Calculated properties

Within r2SCAN, CoBiAs (P21/c) is found to have an absorptive part of the interband relative permittivity at 0.5 eV of 15, an absorptive part of the interband relative permittivity at 0.75 eV of 25, an absorptive part of the interband relative permittivity at 1 eV of 27, an absorptive part of the interband relative permittivity at 1.25 eV of 27, an absorptive part of the interband relative permittivity at 1.5 eV of 29 and an absorptive part of the interband relative permittivity at 2 eV of 33.
Within r2SCAN, Ru2ZnB (Cmcm) is found to have an absorptive part of the interband relative permittivity at 0.5 eV of 50, an absorptive part of the interband relative permittivity at 0.75 eV of 34, an absorptive part of the interband relative permittivity at 1 eV of 26, an absorptive part of the interband relative permittivity at 1.25 eV of 23, an absorptive part of the interband relative permittivity at 1.5 eV of 20 and an absorptive part of the interband relative permittivity at 2 eV of 21.
Ni4 Pt5 Rh1 (P4/mmm) was studied in r2SCAN, where its absorptive part of the interband relative permittivity at 3 eV equals 13 and its absorptive part of the interband relative permittivity at 5 eV equals 5.2.
Zr5SiBi3 (P63/mcm) was studied in r2SCAN, where its absorptive part of the interband relative permittivity at 0.5 eV equals 65, its absorptive part of the interband relative permittivity at 0.75 eV equals 46, its absorptive part of the interband relative permittivity at 1 eV equals 41, its absorptive part of the interband relative permittivity at 1.25 eV equals 44, its absorptive part of the interband relative permittivity at 1.5 eV equals 34 and its absorptive part of the interband relative permittivity at 2 eV equals 18.
Ag1 Al2 Au2 La1 (P-3m1) was studied in r2SCAN, where its absorptive part of the interband relative permittivity at 0.5 eV equals 46, its absorptive part of the interband relative permittivity at 0.75 eV equals 50, its absorptive part of the interband relative permittivity at 1 eV equals 25, its absorptive part of the interband relative permittivity at 1.25 eV equals 19, its absorptive part of the interband relative permittivity at 1.5 eV equals 19 and its absorptive part of the interband relative permittivity at 2 eV equals 15.
Ba3 Ge4 Rh4 (I-43m) was studied in r2SCAN, where its absorptive part of the interband relative permittivity at 0.5 eV equals 65, its absorptive part of the interband relative permittivity at 0.75 eV equals 50, its absorptive part of the interband relative permittivity at 1 eV equals 29, its absorptive part of the interband relative permittivity at 1.25 eV equals 20, its absorptive part of the interband relative permittivity at 1.5 eV equals 15 and its absorptive part of the interband relative permittivity at 2 eV equals 13.
Within r2SCAN, Ca4MgAg5 (P4/mmm) is found to have an absorptive part of the interband relative permittivity at 3 eV of 3.5 and an absorptive part of the interband relative permittivity at 5 eV of 2.7.
Nb1 Ta2 Zn1 (P4/mmm) was studied in r2SCAN, where its absorptive part of the interband relative permittivity at 0.5 eV equals 45, its absorptive part of the interband relative permittivity at 0.75 eV equals 33, its absorptive part of the interband relative permittivity at 1 eV equals 35, its absorptive part of the interband relative permittivity at 1.25 eV equals 37, its absorptive part of the interband relative permittivity at 1.5 eV equals 33 and its absorptive part of the interband relative permittivity at 2 eV equals 26.
As3 In1 Ni4 Sr2 (P-4m2) was studied in r2SCAN, where its absorptive part of the interband relative permittivity at 0.5 eV equals 54, its absorptive part of the interband relative permittivity at 0.75 eV equals 31, its absorptive part of the interband relative permittivity at 1 eV equals 21, its absorptive part of the interband relative permittivity at 1.25 eV equals 18, its absorptive part of the interband relative permittivity at 1.5 eV equals 15 and its absorptive part of the interband relative permittivity at 2 eV equals 10.
ordered Ba₀.₇₅Ca₀.₂₅Zn₂ (P3m1) was studied in r2SCAN, where its absorptive part of the interband relative permittivity at 3 eV equals 12 and its absorptive part of the interband relative permittivity at 5 eV equals 4.0.
Within r2SCAN, Au1 Ga2 Mg8 (C2/m) is found to have an absorptive part of the interband relative permittivity at 0.5 eV of 71, an absorptive part of the interband relative permittivity at 0.75 eV of 42, an absorptive part of the interband relative permittivity at 1 eV of 40, an absorptive part of the interband relative permittivity at 1.25 eV of 52, an absorptive part of the interband relative permittivity at 1.5 eV of 51 and an absorptive part of the interband relative permittivity at 2 eV of 31.
Within r2SCAN, La2 Pd5 Zn5 (Pmmm) is found to have an absorptive part of the interband relative permittivity at 0.5 eV of 84, an absorptive part of the interband relative permittivity at 0.75 eV of 46, an absorptive part of the interband relative permittivity at 1 eV of 33, an absorptive part of the interband relative permittivity at 1.25 eV of 20, an absorptive part of the interband relative permittivity at 1.5 eV of 14 and an absorptive part of the interband relative permittivity at 2 eV of 9.8.